Computed values

tantalum(V) oxide (No. 59), -1.5% uniaxial deformation along [010] by r²SCAN -> longest O bond length in the first coordination shell 2.171 Å, mean ε_trans 0.529 %